Calculated properties

- gaseous CrCl4⁻, quartet, anion of: chromium tetrachloride: ωB97X-D3(BJ) minimum center–ligand bond length r(Cr–Cl) 2.193 Å, largest Cr–Cl separation between centre and ligand 2.240 Å, smallest Cl–Cr–Cl bond angle 104 deg, θ_max(Cl–Cr–Cl) 131 deg